{"compound": "amorphous Al2O3 with a surface fluorine density of 7.2 nm⁻²", "system": "surface Al atom (bonded to 4 O and 2 F; 2.7 Å below the surface's top heavy atom)", "method": "r2SCAN+rVV10", "remark": "one small patch, and a learned potential made the glass; the surface is metastable, as it has a lower form", "shortest Al-O bond distance [Å]": 1.80, "largest bond length d(Al–O) [Å]": 1.95, "shortest Al-F bond distance [Å]": 1.84, "largest bond length d(Al–F) [Å]": 1.88}